Relaxed structures from a DFT study of these cases:
- the Cu-O pair (Cu on Ni's site and O off-centre on a vacant Ni site) in NiAl (Pm-3m); CsCl type structure, 108-site supercell
- Cu on Ni's site in NiAl (Pm-3m); CsCl type structure, 108-site supercell
- O off-centre on a vacant Ni site in NiAl (Pm-3m); CsCl type structure, 108-site supercell

They can include metastable forms, forms that only their symmetry keeps from distorting, and reference structures, such as a clean host or a free molecule. Many lattices were held, and may come from another functional. Learned potentials proposed many of the starting structures, and made any amorphous part.

A supercell with Cu in place of Al (53 Al, 1 Cu and 54 Ni atoms), relaxed in r2SCAN:
108
Lattice="8.5863 0 8.5863 0 8.5863 8.5863 -8.5863 0 8.5863" pbc="T T T"
Al -1.428 1.431 4.29
Al 1.432 1.431 4.294
Ni -0.004 0.004 5.728
Ni 2.862 0 5.724
Ni 5.724 0 5.724
Ni -0.004 2.858 5.728
Ni 2.862 2.862 5.724
Cu -4.293 1.431 7.155
Al -1.472 1.431 7.155
Al 1.428 1.431 7.155
Al 4.293 1.431 7.155
Al -1.428 4.296 7.155
Al 1.432 4.293 7.155
Ni -0.004 0.004 8.582
Ni 2.862 0 8.587
Ni 5.724 0 8.587
Ni -2.847 2.878 8.602
Ni -0.004 2.858 8.582
Ni 2.862 2.862 8.587
Ni 5.724 2.862 8.587
Ni 0 5.724 8.589
Al -7.158 1.431 10.02
Al -4.293 1.431 9.977
Al -1.428 1.431 10.02
Al 1.432 1.431 10.017
Al 4.293 1.431 10.021
Al 7.155 1.431 10.017
Al -4.293 4.296 10.02
Al -1.432 4.292 10.016
Al 1.433 4.291 10.016
Al 4.293 4.293 10.017
Al -1.433 7.157 10.016
Al 1.432 7.156 10.016
Ni -5.72 0.004 11.445
Ni -2.866 0.004 11.445
Ni -5.72 2.858 11.445
Ni -2.866 2.858 11.445
Ni 0 2.864 11.448
Ni -2.86 5.724 11.448
Ni 0 5.724 11.448
Ni 2.86 5.724 11.448
Ni 0 8.584 11.448
Ni 2.866 0.004 11.452
Ni 5.72 0.004 11.452
Ni 2.866 2.858 11.452
Ni 5.72 2.858 11.452
Al -4.293 1.431 12.876
Al -1.432 1.431 12.88
Al 1.428 1.431 12.877
Al 4.293 1.431 12.92
Al -7.153 4.291 12.881
Al -4.293 4.293 12.88
Al -1.433 4.291 12.881
Al 1.432 4.292 12.881
Al 4.293 4.296 12.877
Al 7.154 4.292 12.881
Al -4.293 7.152 12.877
Al -1.432 7.156 12.881
Al 1.433 7.157 12.881
Al 4.293 7.156 12.88
Ni 0.004 0.004 14.315
Ni -2.862 2.862 14.31
Ni 0.004 2.858 14.315
Ni 2.847 2.878 14.295
Ni 5.74 2.878 14.295
Ni -5.72 5.728 14.315
Ni -2.866 5.728 14.315
Ni 0 5.724 14.308
Ni 2.866 5.72 14.315
Ni 5.72 5.72 14.315
Ni -2.847 8.571 14.295
Al -1.428 1.431 15.742
Al 1.472 1.431 15.742
Al -4.293 4.296 15.742
Al -1.432 4.293 15.742
Al 1.428 4.296 15.742
Al 4.293 4.252 15.742
Al -7.158 7.152 15.742
Al -4.293 7.196 15.742
Al -1.428 7.152 15.742
Al 1.432 7.156 15.742
Al 4.293 7.152 15.742
Al 7.155 7.156 15.742
Ni 0.004 0.004 17.169
Ni 0.004 2.858 17.169
Ni 2.847 2.878 17.188
Ni -5.72 5.728 17.169
Ni -2.866 5.728 17.169
Ni 0 5.724 17.175
Ni 2.866 5.72 17.169
Ni 5.72 5.72 17.169
Ni -5.74 8.571 17.188
Ni -2.847 8.571 17.188
Al -1.433 4.291 18.602
Al 1.432 4.292 18.603
Al -4.293 7.152 18.607
Al -1.432 7.156 18.603
Al 1.433 7.157 18.602
Al 4.293 7.156 18.603
Ni 0 2.864 20.035
Ni -2.86 5.724 20.035
Ni 0 5.724 20.035
Ni 2.86 5.724 20.035
Ni 0 8.584 20.035
Al -1.433 7.157 21.468
Al 1.432 7.156 21.467
Ni 0 5.724 22.895
Ni 2.847 8.571 22.881

A supercell with Cu in place of Ni (54 Al, 1 Cu and 53 Ni atoms), relaxed in r2SCAN:
108
Lattice="8.5863 0 8.5863 0 8.5863 8.5863 -8.5863 0 8.5863" pbc="T T T"
Ni 0.001 0 -0.001
Ni -2.863 0 2.863
Ni -0.002 0 2.86
Ni 0 2.862 2.862
Al -1.429 1.431 4.293
Al 1.432 1.43 4.294
Cu -5.724 0 5.724
Ni -2.861 0 5.724
Ni -0.002 0 5.724
Ni 2.862 0 5.724
Ni -2.863 2.862 5.724
Ni -0.002 2.864 5.724
Ni 0.001 5.725 5.724
Al -4.276 1.448 7.173
Al -1.429 1.431 7.156
Al 1.432 1.43 7.155
Al 4.293 1.43 7.155
Al -1.431 4.293 7.154
Al 1.431 4.291 7.156
Ni -5.724 0 8.588
Ni -2.863 0 8.586
Ni -0.002 0 8.588
Ni 2.862 0 8.588
Ni 5.726 0 8.588
Ni -5.724 2.862 8.586
Ni -2.855 2.869 8.593
Ni 0 2.862 8.586
Ni 2.862 2.864 8.588
Ni 5.724 2.862 8.586
Ni -2.862 5.724 8.586
Ni -0.007 5.717 8.593
Ni 2.862 5.725 8.586
Al -7.156 1.431 10.02
Al -4.293 1.431 10.02
Al -1.431 1.43 10.017
Al 1.431 1.431 10.015
Al 4.294 1.431 10.015
Al 7.155 1.43 10.017
Al -4.295 4.293 10.017
Al -1.431 4.293 10.017
Al 1.433 4.293 10.017
Al 4.292 4.293 10.017
Al -1.431 7.157 10.017
Al 1.431 7.155 10.02
Ni -5.724 0 11.447
Ni -2.86 0 11.447
Ni 0.001 0 11.449
Ni 2.862 0 11.447
Ni -5.724 2.864 11.447
Ni -2.862 2.862 11.448
Ni -0.007 2.869 11.441
Ni 2.862 2.862 11.449
Ni 5.731 2.869 11.441
Ni -5.724 5.725 11.449
Ni -2.855 5.717 11.441
Ni 0 5.724 11.448
Ni 2.862 5.722 11.447
Ni 5.724 5.724 11.448
Al -4.294 1.43 12.88
Al -1.433 1.431 12.879
Al 1.414 1.448 12.862
Al 4.311 1.448 12.862
Al -7.156 4.291 12.879
Al -4.293 4.291 12.879
Al -1.431 4.293 12.881
Al 1.431 4.296 12.879
Al 4.294 4.296 12.879
Al 7.155 4.293 12.881
Al -4.276 7.138 12.862
Al -1.429 7.155 12.879
Al 1.432 7.156 12.88
Al 4.293 7.156 12.88
Ni -2.86 0 14.311
Ni -0.002 0 14.311
Ni -5.724 2.864 14.311
Ni -2.86 2.864 14.311
Ni 0.001 2.862 14.311
Ni 2.862 2.864 14.311
Ni -5.724 5.723 14.311
Ni -2.863 5.725 14.311
Ni -0.002 5.722 14.311
Ni 2.862 5.722 14.311
Ni 5.726 5.722 14.311
Al -1.433 1.431 15.742
Al -4.293 4.291 15.742
Al -1.431 4.293 15.74
Al 1.431 4.296 15.742
Al 4.294 4.296 15.742
Al -1.429 7.155 15.742
Al 1.432 7.156 15.741
Al 4.293 7.156 15.741
Al 7.153 7.155 15.742
Al 1.414 1.448 15.759
Al -7.173 7.138 15.759
Al -4.276 7.138 15.759
Ni -0.007 2.869 17.18
Ni -2.855 5.717 17.18
Ni 0 5.724 17.173
Ni 2.862 5.722 17.175
Al -1.431 4.293 18.604
Al 1.433 4.293 18.604
Al -4.293 7.155 18.606
Al -1.431 7.157 18.604
Al 1.431 7.155 18.601
Al 4.294 7.155 18.601
Ni -0.007 5.717 20.028
Al 1.414 7.138 21.448
Al -1.433 7.155 21.465

A supercell with Cu in place of Ni and O in place of Ni (54 Al, 1 Cu, 52 Ni and 1 O atoms), relaxed in r2SCAN:
108
Lattice="8.5863 0 8.5863 0 8.5863 8.5863 -8.5863 0 8.5863" pbc="T T T"
Ni -0.013 0 0.014
Ni -0.016 0 2.871
Al -1.433 1.413 4.312
Al 1.437 1.436 4.288
O -4.004 0 5.724
Ni 0.024 0 5.724
Ni 2.838 0 5.724
Ni -0.016 2.853 5.724
Ni -0.013 5.71 5.724
Al -4.242 1.388 7.112
Al -1.433 1.413 7.137
Al 1.437 1.436 7.16
Al 4.293 1.427 7.151
Al -1.426 4.297 7.167
Al 1.431 4.289 7.154
Ni -5.707 0 8.577
Ni -0.016 0 8.577
Ni 2.865 0 8.595
Ni 5.724 0 8.605
Ni -2.863 2.829 8.553
Ni -5.705 2.851 8.576
Ni 0.005 2.865 8.589
Ni 2.867 2.864 8.589
Ni 5.719 2.863 8.587
Ni -0.018 5.706 8.604
Ni -2.853 0 8.662
Al -7.155 1.429 10.022
Al -4.299 1.434 10.024
Al -1.426 1.443 10.021
Al 1.431 1.429 10.013
Al 4.288 1.434 10.01
Al 7.16 1.443 10.013
Al -4.285 4.293 10.017
Al -1.45 4.293 10.017
Al 1.442 4.293 10.017
Al 4.302 4.293 10.017
Al -1.426 7.143 10.013
Al 1.431 7.157 10.022
Ni -5.721 0 11.44
Ni -2.863 0 11.429
Ni -0.013 0 11.434
Ni 5.733 0 11.373
Ni -8.581 2.865 11.446
Ni -5.719 2.864 11.446
Ni -2.868 2.863 11.447
Ni -0.018 2.88 11.431
Ni 0.005 5.722 11.446
Ni 2.867 5.722 11.446
Ni 5.719 5.723 11.447
Ni 2.879 0 11.458
Ni 5.723 2.829 11.482
Ni 2.881 2.851 11.459
Ni -5.705 5.735 11.459
Ni -2.863 5.757 11.482
Al 1.382 1.483 12.827
Al -4.293 1.427 12.884
Al -1.441 1.431 12.88
Al 4.345 1.388 12.922
Al -7.155 4.289 12.881
Al -4.299 4.286 12.876
Al -1.426 4.289 12.868
Al 1.431 4.297 12.881
Al 4.288 4.3 12.876
Al 7.16 4.297 12.868
Al -4.242 7.198 12.922
Al -1.433 7.174 12.898
Al 1.437 7.151 12.875
Al 4.293 7.16 12.884
Ni -2.858 0 14.311
Ni -0.012 0 14.311
Cu 2.525 0 14.311
Ni -5.721 2.871 14.311
Ni -2.863 2.881 14.311
Ni -0.013 2.876 14.311
Ni 2.879 2.852 14.311
Ni 5.733 2.937 14.311
Ni -2.853 5.649 14.311
Ni -5.707 5.734 14.311
Ni -0.016 5.733 14.311
Ni 2.865 5.716 14.311
Ni 5.724 5.705 14.311
Al -1.441 1.431 15.741
Al -4.299 4.286 15.745
Al 1.431 4.297 15.74
Al 4.288 4.3 15.745
Al -4.242 7.198 15.699
Al -1.433 7.174 15.723
Al 1.437 7.151 15.746
Al 4.293 7.16 15.737
Al 7.146 7.156 15.741
Al 1.382 1.483 15.794
Al -1.426 4.289 15.753
Al -7.204 7.103 15.794
Ni -2.863 5.757 17.14
Ni -0.018 2.88 17.191
Ni -5.705 5.735 17.162
Ni 0.005 5.722 17.175
Ni 2.867 5.722 17.175
Ni 5.719 5.723 17.174
Al -1.45 4.293 18.604
Al 1.442 4.293 18.604
Al -1.426 7.143 18.608
Al -4.299 7.152 18.611
Al 1.431 7.157 18.599
Al 4.288 7.152 18.597
Ni -0.018 5.706 20.017
Al 1.382 7.103 21.414
Al -1.441 7.156 21.466

A supercell with Cu in place of Ni and O in place of Ni (54 Al, 1 Cu, 52 Ni and 1 O atoms), relaxed in r2SCAN:
108
Lattice="8.5863 0 8.5863 0 8.5863 8.5863 -8.5863 0 8.5863" pbc="T T T"
Ni 0.002 0 0.287
Ni 0 0 2.855
Al -1.431 1.427 4.298
Al 1.43 1.431 4.295
Cu -5.652 0 5.721
Ni -2.903 0 5.729
Ni 0.005 0 5.7
Ni 2.879 0 5.722
Ni 5.654 0 5.718
Ni -0.001 2.881 5.725
Ni 2.863 2.861 5.723
Ni 0.003 5.649 5.718
Al -1.425 1.423 7.15
Al 1.423 1.424 7.15
Al 4.286 1.436 7.156
Al -4.267 1.457 7.185
Al -1.436 4.284 7.156
Al 1.438 4.282 7.16
Ni -5.723 0 8.571
Ni -2.869 0 8.588
Ni -0.005 0 8.614
Ni 2.867 0 8.577
Ni 5.737 0 8.557
Ni -2.852 2.873 8.591
Ni -0.002 2.867 8.582
Ni 2.862 2.861 8.581
Ni -0.007 5.725 8.568
Al -4.288 1.431 10.022
Al -1.434 1.434 10.013
Al 1.435 1.435 10.008
Al 4.292 1.427 10.009
Al -7.126 1.46 10.047
Al 7.128 1.456 10.042
Al -4.292 4.297 10.007
Al -1.427 4.293 10.014
Al 1.429 4.29 10.014
Al 4.295 4.29 10.007
Al -1.458 7.13 10.042
Al 1.46 7.127 10.047
Ni 0.003 0 11.432
Ni -2.86 2.867 11.442
Ni 2.864 2.862 11.438
Ni 5.727 2.874 11.444
Ni -2.859 5.712 11.444
Ni -5.707 0 11.459
Ni -2.849 0 11.465
Ni 2.853 0 11.461
Ni 5.706 0 11.455
Ni -5.717 2.875 11.452
Ni -0.009 2.863 11.453
Ni 0 5.708 11.456
Ni 2.87 5.711 11.452
Al -4.296 1.444 12.872
Al -1.412 1.414 12.885
Al 1.398 1.438 12.861
Al 4.315 1.463 12.851
Al -7.142 4.287 12.872
Al -4.293 4.293 12.889
Al -1.442 4.3 12.874
Al 1.444 4.3 12.872
Al 4.293 4.293 12.889
Al 7.144 4.286 12.874
Al -4.272 7.124 12.851
Al 4.29 7.142 12.872
Al -1.431 7.159 12.884
Al 1.43 7.155 12.881
Ni -2.829 2.834 14.31
Ni 2.828 2.823 14.314
Ni 0.003 2.938 14.304
Ni 5.72 2.861 14.312
Ni -2.866 5.725 14.312
Ni -0.001 5.706 14.311
Ni 2.863 5.725 14.31
Ni -5.758 5.763 14.314
Ni 5.757 5.753 14.31
O 0.036 0 15.466
Al -1.385 1.386 15.696
Al 1.378 1.414 15.733
Al -4.294 4.291 15.732
Al -1.436 4.302 15.743
Al 1.438 4.304 15.746
Al 4.293 4.296 15.732
Al -7.209 7.173 15.733
Al -1.425 7.164 15.736
Al 1.423 7.162 15.736
Al 4.286 7.15 15.743
Al 7.202 7.2 15.696
Al -4.267 7.129 15.771
Ni -2.85 2.85 17.154
Ni -0.007 2.862 17.155
Ni 2.855 2.857 17.163
Ni -5.731 5.73 17.163
Ni -2.852 5.714 17.178
Ni -0.002 5.72 17.168
Ni 2.862 5.726 17.167
Ni 5.737 5.736 17.154
Al -1.427 4.293 18.6
Al 1.429 4.296 18.6
Al -4.288 7.155 18.608
Al -1.434 7.153 18.6
Al 1.435 7.151 18.594
Al 4.292 7.159 18.596
Ni 0 2.878 20.043
Ni -2.86 5.719 20.028
Ni -0.009 5.723 20.04
Ni 2.864 5.724 20.024
Al 1.398 7.148 21.447
Al -1.412 7.172 21.471

A supercell with Cu in place of Ni and O in place of Ni (54 Al, 1 Cu, 52 Ni and 1 O atoms), relaxed in r2SCAN:
108
Lattice="8.5863 0 8.5863 0 8.5863 8.5863 -8.5863 0 8.5863" pbc="T T T"
Ni -0.006 0 0.025
Ni 0.073 0 2.864
Ni 2.841 0 2.857
Al -1.445 1.413 4.287
Al 1.436 1.444 4.3
Cu -5.719 0 5.718
Ni -2.855 0 5.744
Ni -0.009 0 5.708
Ni 2.844 0 5.715
Ni 5.725 0 5.733
Ni 0 2.865 5.731
Al 4.263 1.46 7.127
Al -1.424 1.436 7.161
Al 1.429 1.429 7.157
Al -4.28 1.453 7.178
Al -1.434 4.29 7.156
Al 1.431 4.291 7.167
Ni 5.724 0 8.292
Ni -5.728 0 8.594
Ni -2.863 0 8.557
Ni 0.003 0 8.593
Ni 2.868 0 8.609
Ni -5.723 2.864 8.592
Ni -2.855 2.874 8.598
Ni -0.001 2.86 8.592
Ni 2.873 2.853 8.604
Ni 5.724 2.857 8.609
Ni -2.862 5.73 8.609
Ni -0.019 5.728 8.61
Ni 2.864 5.723 8.592
Al -7.147 1.439 10.015
Al -4.286 1.425 10.024
Al -1.438 1.422 10.023
Al 1.423 1.436 10.011
Al -4.299 4.286 10.013
Al -1.427 4.285 10.013
Al 1.432 4.291 10.027
Al 4.287 4.3 10.013
Al 1.439 7.148 10.015
Al 4.335 1.389 10.055
Al 7.111 1.388 10.06
Al -1.475 7.199 10.06
O 5.724 0 10.275
Ni 0.022 0 11.449
Ni 8.555 2.833 11.447
Ni -5.725 2.868 11.446
Ni -2.863 2.881 11.448
Ni -0.008 2.87 11.441
Ni 5.729 2.94 11.449
Ni -2.858 5.647 11.449
Ni 2.861 5.718 11.446
Ni 5.723 5.705 11.448
Ni -0.031 5.753 11.447
Ni -2.863 0 11.471
Ni 2.791 0 11.453
Ni 2.895 2.828 11.45
Ni -5.691 5.758 11.45
Al -4.294 1.43 12.876
Al -1.434 1.43 12.876
Al 4.334 1.419 12.855
Al 1.41 1.46 12.87
Al -7.156 4.292 12.87
Al -4.305 4.289 12.887
Al -1.419 4.289 12.889
Al 1.43 4.294 12.87
Al 4.282 4.297 12.887
Al 7.167 4.297 12.889
Al 1.436 7.143 12.886
Al -4.252 7.167 12.855
Al -1.445 7.174 12.874
Al 4.292 7.156 12.876
Ni 0.016 0 14.305
Ni -5.731 2.872 14.304
Ni -2.861 2.881 14.301
Ni 0.007 2.868 14.306
Ni 2.863 2.862 14.317
Ni 5.724 2.851 14.295
Ni -8.58 5.718 14.306
Ni -5.724 5.724 14.317
Ni -2.862 5.735 14.295
Ni 0 5.721 14.318
Ni 2.856 5.714 14.304
Ni 5.725 5.705 14.301
Al -1.405 1.461 15.716
Al -4.29 4.294 15.744
Al -1.434 4.297 15.743
Al 4.296 4.293 15.744
Al 4.263 7.126 15.713
Al 7.181 7.125 15.716
Al -1.424 7.15 15.747
Al 1.429 7.157 15.743
Al 1.417 1.448 15.763
Al 1.431 4.295 15.753
Al -7.169 7.139 15.763
Al -4.28 7.133 15.764
Ni -0.019 2.859 17.196
Ni -2.855 5.712 17.184
Ni -0.001 5.726 17.179
Ni 2.873 5.733 17.19
Al -1.427 4.302 18.6
Al 1.432 4.295 18.613
Al -4.286 7.161 18.611
Al -1.438 7.164 18.609
Al 1.423 7.15 18.598
Al 4.335 7.198 18.641
Ni -0.008 5.716 20.027
Al 1.41 7.126 21.457
Al -1.434 7.157 21.463

A supercell with Cu in place of Ni and O in place of Ni (54 Al, 1 Cu, 52 Ni and 1 O atoms), relaxed in r2SCAN:
108
Lattice="8.5863 0 8.5863 0 8.5863 8.5863 -8.5863 0 8.5863" pbc="T T T"
Al 1.435 1.428 4.291
Al -1.401 1.457 4.32
Ni -2.862 2.872 5.743
Ni 0.005 2.868 5.729
Ni 2.861 2.856 5.725
Ni 0.002 5.722 5.726
Al -4.276 1.445 7.174
Al -1.432 1.429 7.157
Al 1.432 1.42 7.155
Al 4.296 1.428 7.151
Al -1.418 4.284 7.151
Al 1.431 4.298 7.156
Ni -5.727 2.853 8.586
Ni -2.857 2.884 8.604
Ni 0 2.854 8.586
Ni 2.857 2.868 8.581
Ni -0.038 5.715 8.625
Ni 2.86 5.722 8.584
Ni -0.009 8.57 8.595
Al -7.153 1.429 10.022
Al -4.297 1.426 10.016
Al -1.428 1.425 10.014
Al 1.429 1.429 10.018
Al 4.266 1.457 9.988
Al 7.183 1.453 9.99
Al -4.276 4.3 10.038
Al -1.452 4.3 10.039
Al 1.436 4.284 10.005
Al 4.294 4.296 10.018
Al 1.439 7.157 10.014
Al -1.47 7.115 10.056
Ni -2.861 0.028 11.447
Ni -2.863 2.842 11.449
Ni -8.57 2.87 11.447
Ni -5.714 2.878 11.445
Ni -0.018 2.884 11.443
Ni 2.844 2.872 11.449
Ni 5.732 2.859 11.441
Ni 0.075 5.717 11.448
Ni 2.843 5.721 11.446
Ni 5.723 5.704 11.45
O -2.845 6.878 11.432
Ni -0.004 8.562 11.445
Ni 2.858 8.58 11.447
Ni 5.72 0.285 11.453
Al -4.224 7.089 12.811
Al -1.464 7.117 12.837
Al -4.298 1.425 12.885
Al -1.429 1.426 12.883
Al 1.412 1.445 12.862
Al 4.279 1.48 12.894
Al -7.159 4.284 12.89
Al -4.276 4.291 12.863
Al -1.452 4.3 12.862
Al 1.433 4.288 12.892
Al 4.294 4.298 12.878
Al 7.155 4.296 12.879
Al 4.299 7.15 12.874
Al 1.44 7.159 12.885
Ni -2.859 2.878 14.301
Ni 0 2.853 14.313
Ni 2.852 2.873 14.32
Ni -5.692 5.724 14.279
Ni -0.034 5.723 14.279
Ni 2.86 5.722 14.312
Ni 5.727 5.721 14.33
Cu -5.711 8.563 14.297
Ni -2.864 8.562 14.299
Ni -0.009 8.573 14.3
Ni 2.864 8.578 14.309
Ni 5.726 8.58 14.315
Ni -2.861 5.721 14.38
Al -1.435 1.429 15.74
Al -4.304 4.284 15.745
Al -1.419 4.286 15.744
Al 1.429 4.305 15.744
Al 4.28 4.288 15.739
Al 1.431 7.147 15.741
Al -1.424 7.161 15.749
Al 4.288 7.159 15.733
Al 7.159 7.157 15.733
Al 1.414 1.436 15.759
Al -7.172 7.128 15.758
Al -4.281 7.142 15.769
Ni 5.725 5.717 17.098
Ni -2.861 2.87 17.156
Ni -0.002 2.875 17.175
Ni -2.854 5.718 17.157
Ni 0 5.727 17.172
Ni 2.894 5.723 17.207
Ni -5.724 8.58 17.177
Ni -2.863 8.583 17.166
Ni -0.003 8.582 17.176
Ni 2.873 8.573 17.182
Ni 5.728 8.562 17.177
Al -1.433 4.297 18.605
Al 1.429 4.286 18.592
Al -4.286 7.149 18.612
Al 4.336 7.117 18.637
Al -1.438 7.153 18.61
Al 1.424 7.161 18.596
Ni 0.015 5.718 20.026
Ni 2.793 5.721 20.034
Ni 0.007 8.583 20.036
Ni 2.874 8.562 20.037
Al -1.439 7.149 21.459
Al 1.403 7.142 21.454
Ni -0.004 8.58 22.897

A supercell with Cu in place of Ni and O in place of Ni (54 Al, 1 Cu, 52 Ni and 1 O atoms), relaxed in r2SCAN:
108
Lattice="8.5863 0 8.5863 0 8.5863 8.5863 -8.5863 0 8.5863" pbc="T T T"
Ni 2.862 0 2.861
Ni 0.001 2.861 2.861
Al -1.417 1.435 4.299
Al 1.432 1.43 4.284
Cu -5.726 0.002 5.729
Ni 0 0.001 5.73
Ni 2.857 0.005 5.72
Ni -2.862 2.847 5.716
Ni 0.005 2.857 5.715
Ni 2.861 2.862 5.73
Al -1.402 4.264 7.128
Al -4.274 1.446 7.175
Al -1.43 1.429 7.157
Al 1.431 1.431 7.164
Al 4.296 1.433 7.157
Al 1.433 4.292 7.157
Ni -5.724 0 8.594
Ni -2.862 0.006 8.588
Ni -0.002 0 8.592
Ni -5.713 2.871 8.603
Ni -2.854 2.875 8.618
Ni -0.01 2.872 8.601
Ni 2.862 2.864 8.592
Ni 5.725 2.858 8.59
Ni -0.013 5.716 8.618
Ni 2.856 5.724 8.588
Ni -0.009 8.575 8.603
Al -7.155 1.431 10.03
Al -4.297 1.423 10.016
Al -1.425 1.422 10.013
Al 1.43 1.432 10.024
Al 4.288 1.44 10.01
Al 7.161 1.437 10.014
Al 1.44 4.287 10.013
Al 4.298 4.3 10.021
Al 1.439 7.159 10.016
Al -4.251 4.337 10.061
Al -1.477 4.339 10.062
Al -1.475 7.113 10.061
O -2.865 5.727 10.282
Ni -2.859 0.018 11.445
Ni 0.001 0.001 11.448
Ni 5.73 2.849 11.439
Ni -5.691 2.895 11.446
Ni -0.04 2.902 11.442
Ni 2.861 2.861 11.448
Ni 2.844 5.721 11.445
Ni -0.032 8.553 11.446
Ni 5.723 0.074 11.455
Ni -2.861 2.787 11.455
Ni 0.075 5.723 11.455
Ni 5.722 5.726 11.471
Al -4.305 1.425 12.888
Al -1.421 1.427 12.887
Al 1.412 1.45 12.853
Al 4.297 1.455 12.87
Al -7.16 4.279 12.886
Al -4.275 4.306 12.876
Al -1.452 4.314 12.875
Al 1.436 4.283 12.887
Al 4.295 4.297 12.877
Al 7.153 4.295 12.877
Al -4.252 7.114 12.852
Al -1.444 7.137 12.876
Al 1.437 7.167 12.888
Al 4.294 7.154 12.878
Ni -2.86 0.016 14.304
Ni 0.005 0.006 14.307
Ni -2.858 2.872 14.296
Ni 0.001 2.861 14.318
Ni 2.856 2.857 14.307
Ni -8.571 5.724 14.302
Ni -5.716 5.723 14.296
Ni -2.863 5.725 14.332
Ni -0.01 5.721 14.296
Ni 2.847 5.722 14.304
Ni 5.726 5.722 14.321
Ni -2.861 8.578 14.296
Al -1.435 1.434 15.745
Al -4.297 4.286 15.747
Al -1.426 4.288 15.746
Al 1.428 4.297 15.745
Al 4.265 4.267 15.717
Al -1.424 7.159 15.747
Al 1.429 7.153 15.743
Al 4.265 7.184 15.717
Al 7.182 7.184 15.717
Al 1.414 1.448 15.771
Al -7.17 7.136 15.762
Al -4.282 7.144 15.765
Ni 5.726 5.722 16.884
Ni -0.008 2.87 17.188
Ni -2.855 5.717 17.15
Ni 0.005 5.724 17.177
Ni 2.866 5.721 17.199
Ni 2.871 8.577 17.187
Ni 5.727 8.583 17.199
Al -1.438 4.3 18.609
Al 1.425 4.288 18.6
Al -4.286 7.149 18.61
Al 4.333 7.115 18.637
Al -1.438 7.15 18.608
Al 1.422 7.161 18.597
Ni 0.013 5.718 20.026
Ni 2.789 5.726 20.041
Ni 2.893 8.556 20.033
Al -1.435 7.154 21.463
Al 1.407 7.151 21.456

A supercell with Cu in place of Ni and O in place of Ni (54 Al, 1 Cu, 52 Ni and 1 O atoms), relaxed in r2SCAN:
108
Lattice="8.5863 0 8.5863 0 8.5863 8.5863 -8.5863 0 8.5863" pbc="T T T"
Ni -0.001 0.005 2.856
Al -1.423 1.436 4.299
Al 1.425 1.436 4.3
Ni -2.872 0.008 5.724
Ni 2.868 0.005 5.724
Ni -0.001 2.884 5.724
Al -1.423 1.436 7.149
Al 1.425 1.436 7.149
Al -4.267 1.446 7.182
Al 4.286 1.426 7.16
Al -1.431 4.289 7.153
Al 1.429 4.286 7.155
Ni -5.736 0.015 8.577
Ni -2.862 0.005 8.586
Ni -0.001 0.005 8.593
Ni 2.861 0.006 8.585
Ni 5.735 0.015 8.579
Ni -2.855 2.87 8.598
Ni 0 2.862 8.607
Ni 2.863 2.863 8.589
Ni -2.868 5.719 8.595
Ni -0.008 5.707 8.611
Ni 2.869 5.72 8.592
Al -7.15 1.428 10.026
Al -4.294 1.44 10.019
Al -1.435 1.425 10.01
Al 1.436 1.428 10.009
Al 4.293 1.44 10.016
Al 7.151 1.425 10.025
Al -4.294 4.285 10.019
Al -1.443 4.301 10.016
Al 1.444 4.301 10.014
Al 4.292 4.285 10.016
Al -1.428 7.16 10.02
Al 1.428 7.158 10.022
Ni -5.725 0.006 11.449
Ni 5.724 0.005 11.449
Ni -5.723 2.863 11.445
Ni -0.005 2.874 11.373
Ni 5.731 2.87 11.437
Ni -5.717 5.72 11.442
Ni -2.857 5.725 11.443
Ni 2.864 5.732 11.443
Ni 5.718 5.719 11.44
Ni -2.851 0.015 11.456
Ni 0.002 0.025 11.457
Ni 2.85 0.015 11.458
Ni -2.832 2.861 11.478
Ni 2.833 2.864 11.478
Ni -0.001 5.712 11.458
Al -4.3 1.426 12.875
Al 4.319 1.446 12.853
Al -1.394 1.471 12.922
Al 1.37 1.501 12.904
Al -7.157 4.286 12.88
Al -4.297 4.298 12.866
Al -1.41 4.286 12.9
Al 1.415 4.295 12.898
Al 4.297 4.304 12.866
Al 7.156 4.289 12.881
Al -4.276 7.141 12.867
Al -1.434 7.162 12.876
Al 1.436 7.161 12.875
Al 4.291 7.158 12.881
Ni -2.854 0.022 14.311
Cu 2.855 0.023 14.311
O 0.011 1.688 14.311
Ni -5.703 2.862 14.311
Ni -2.933 2.87 14.311
Ni 2.935 2.866 14.311
Ni 5.7 2.861 14.311
Ni -5.71 5.711 14.311
Ni -2.852 5.708 14.311
Ni -0.002 5.742 14.311
Ni 2.855 5.714 14.311
Ni 5.71 5.713 14.311
Ni 0.002 8.558 14.311
Al -1.394 1.471 15.699
Al 1.37 1.501 15.717
Al -1.41 4.286 15.721
Al 1.415 4.295 15.723
Al -1.434 7.162 15.745
Al 1.436 7.161 15.746
Al 4.291 7.158 15.74
Al -4.297 4.298 15.755
Al 4.297 4.304 15.755
Al -7.146 7.11 15.787
Al -4.276 7.141 15.754
Al 7.125 7.127 15.772
Ni -2.832 2.861 17.143
Ni 2.833 2.864 17.143
Ni 0.002 0.025 17.164
Ni -0.005 2.874 17.248
Ni -2.857 5.725 17.178
Ni -0.001 5.712 17.164
Ni 2.864 5.732 17.178
Al -1.443 4.301 18.605
Al 1.444 4.301 18.607
Al -4.293 7.166 18.605
Al -1.428 7.16 18.601
Al 1.428 7.158 18.599
Al 4.294 7.166 18.603
Ni 0 2.862 20.014
Ni -0.008 5.707 20.01
Al -1.461 7.127 21.436
Al 1.44 7.11 21.421
Ni -0.001 5.729 22.897
Ni -0.004 8.292 22.897
